Crystal & Symmetry & Case & Method & Remark & Result \\
\hline
Al2 Ga1 P2 Sb1 & I-4m2, #119 & (100) surface, thickness t = 10.0 Å & r2SCAN+SOC & - & ionisation energy 5.05 eV \\
TiNbWCo$_{9}$ intermetallic & Amm2, #38 & Ir dopant on a Co site (IrCo) (next to 8 Co, 2 Nb and 2 W), sublattice concentration 1/18 & HSE06 & - & D(E) averaged from about 0.4 eV below to about 0.4 eV above E$_{F}$ 0.360 states/eV per atom \\
Nb$_{5}$GaSn$_{2}$ intermetallic & C2/c, #15 & (100) surface, thickness t = 10.6 Å & r2SCAN & - & D(E) averaged from about 0.2 eV below to about 0.2 eV above E$_{F}$ 0.820 states/eV per atom \\
MgCdHgS3 & Imm2 & (010) surface, 4.1 Å film & r2SCAN & - & electron affinity χ 3.86 eV \\
Ba2 C1 I2 N2 & C2/m, #12 & - & r2SCAN+SOC & - & directionally averaged hole effective mass (harmonic mean) 1.217 mₑ \\
magnesium cadmium mercury telluride MgCd$_{3}$Hg$_{3}$Te$_{7}$ & Cm, #8 & neutral missing Te atom (VTe) (site 5 of 7), vs. pure elements, 42 atoms/cell & LDA & doubtful: it includes the strain energy of another functional's geometry & formation energy 2.47 eV \\
CdSn4Se5 & I4/mmm & (110) surface, 11.8 Å film & r2SCAN & - & mean distance to the closest neighbouring atom 2.704 Å; film thickness (nucleus to nucleus) 9.190 Å; minimum nearest-neighbour distance 2.645 Å \\
Cu$_{4}$Zn$_{4}$Al intermetallic & I4/mmm, #139 & (100) surface, thickness t = 7.8 Å & MS-PBEl & doubtful & D(E) averaged from about 0.2 eV below to about 0.2 eV above E$_{F}$ 0.432 states/eV per atom \\